HSE06 predicts that the (010) facet of Sr₂CaIr (Pnma) (film 14.5 angstroms in thickness) has a density of states within about 0.2 eV of the Fermi level of 0.361 states/eV per atom.